Calculated properties

Task: estimate the MS1 result for MgGa₂S₄ (R3m).
Answer: enthalpy of formation -0.84 eV atom⁻¹

Q: What does PET-MAD-S 1.6 (machine-learned potential) give for SrCaY4O8 (F-43m) (-2.4% biaxial strain in the (001) plane)?
A: The volume per atom is 16.0 Å³/atom.

Q: What does PET-OMAD-S (machine-learned potential) give for LiTiPtGa (P-43m)?
A: The volume per atom is 14.3 Å³/atom.

Task: estimate the WC result for Hf₂VRu (P4/mmm) (remark: not the ground state).
Answer: density of states N(E) averaged over approximately EF ± 0.2 eV 1.166 states/eV per atom, average band velocity magnitude at EF 2.804 10⁵ m/s, spin polarization near the Fermi level -21.80 % and max. atomic spin moment ms 1.340 Bohr magnetons

Task: estimate the SevenNet-0+D3(BJ) (machine-learned potential) result for Cs₂BaZn₂S₄ (C2/m).
Answer: enthalpy of formation -1.33 eV atom⁻¹

Q: What does r2SCAN give for Zr₂MnRh (Cmmm)?
A: The volume per atom is 16.8 Å³/atom.

Task: estimate the LDA result for Pb4Ge3Sn (Amm2) (at 1 GPa).
Answer: density of states N(E) averaged over approximately EF ± 0.2 eV 0.195 states/eV per atom

Task: estimate the PBEsol result for CS₂ (R-3c) (remark: doubtful: it includes the strain energy of another functional's geometry).
Answer: enthalpy of formation 0.37 eV atom⁻¹

Q: What does r2SCAN give for Cd₆STe₅ (P3m1)?
A: The median optical transition energy is 4.584 eV.

Q: What does PBEsol give for Mo₄Rh₈Co₃Ni (Cm) ((010) in-plane biaxial strain of +1%)?
A: The distance from Mo to its farthest first-shell neighbor is 2.778 angstrom and the ε⊥ (normal to the (010) plane) is -0.715 %.

Task: estimate the LDA result for GaS (R-3m) (-1.2% uniaxial strain along [11-20]) (remark: doubtful).
Answer: conduction-band effective mass 0.46 m_e

Q: What does HISS give for C₁₀H₁₀Br₄ (P2₁/c)?
A: The calculated minimum vertical band gap is 4.354 eV.

Task: estimate the HSE06 result for Cu₇Sn (Fm-3m) (remark: doubtful: it includes the strain energy of another functional's geometry).
Answer: enthalpy of formation 0.00 eV atom⁻¹

Q: What does PBEsol give for Gd₄PtHg₂Ga (Pmmm)?
A: The lattice parameter a is 3.602 angstrom, the b-axis length is 7.074 angstrom, the cell parameter along the c axis is 7.356 angstrom, the density is 11.47 g/cm^3, the avg. NN distance rNN is 3.073 angstrom and the shortest Gd–neighbor distance in the first coordination shell is 3.021 angstrom.

Q: What does r2SCAN give for MgLa₂HfO₆ (R3)?
A: The median optical transition energy is 8.952 eV.

Task: estimate the HSEsol result for pyrochlore Y₂Zr₂O₇ (uniaxially strained by +1.2% along [001]).
Answer: calculated band gap 4.36 eV

Task: estimate the SevenNet-l3i5 (machine-learned potential) result for CaPd₆Bi (Cmmm) (Cmmm ordering).
Answer: aggregate shear-wave velocity VS 1.898 km/s and elastic Debye temperature θD 244.1 K

Q: What does DD-r²SCANH give for KAcFeH6 (P3m1)?
A: The calculated minimum vertical band gap is 3.728 eV.

Task: estimate the rev-vdW-DF2 result for MoPd₇ (I4/mmm) ((100) in-plane biaxial strain of -2.25%).
Answer: density of states N(E) averaged over approximately EF ± 0.2 eV 0.913 states/eV per atom

Q: What does HSE06+D3 give for C₁₂H₁₂N₂Te₂ (P-1) (at p = 3 GPa)?
A: The distance from Te to its farthest first-shell neighbor is 2.101 angstrom and the dilatation ΔV/V is -16.28 %.

Q: What does HSE06 give for ZrNiGe₄ (P4/mmm)?
A: The density of states N(E) averaged over approximately EF ± 0.2 eV is 0.323 states/eV per atom.

Q: What does PET-MAD-S 1.6 (machine-learned potential) give for Ti₅N₄ (R-3m)?
A: The volume per atom is 10.5 Å³/atom.

Task: estimate the r2SCAN result for cubic Cu₃N ((110) in-plane biaxial strain of +1.6%).
Answer: strain energy Es 3.636 meV atom⁻¹ and mean in-plane stress (negative in compression) 2.642 GPa

Task: estimate the vdW-DF-C09 result for BaAgAl2 (R-3m).
Answer: density of states N(E) averaged over approximately EF ± 0.2 eV 0.808 states/eV per atom and average band velocity magnitude at EF 4.124 10⁵ m/s

Task: estimate the HSE06 result for GaBP₂ (P3m1).
Answer: calculated band gap 0.81 eV

Task: estimate the HSE06 result for CsScS₂ (P6₃/mmc) (at p = 1.5 GPa).
Answer: calculated minimum vertical band gap 3.629 eV

Q: What does HSE06 give for Ca₂Ag₂ZrSe₄S (Cm)?
A: The volume per atom is 23.6 Å³/atom.

Q: What does LDA (VWN) give for NaAc₂FeSe₆ (Fm-3m)?
A: The magnetization M is 0.23 μ_B/atom.

Q: What does r2SCAN give for Zr4TaC5 (I4/m)?
A: The enthalpy of formation is -1.03 eV atom⁻¹.

Q: What does PBEsol give for Sr₂OsRhO₆ (R-3)?
A: The density of states N(E) averaged over approximately EF ± 0.2 eV is 0.370 states/eV per atom, the spin polarization near the Fermi level is 39.25 % and the max. atomic spin moment ms is 1.011 Bohr magnetons.

Q: What does r2SCAN give for CsIn₃ (I-4m2) (ε = -1.5% along [001], all other strain components zero)?
A: The calculated band gap is 0.17 eV.

Task: estimate the PBEsol result for C₄H₇BrINSe₂ (Cc).
Answer: conduction-band effective mass 5.15 m_e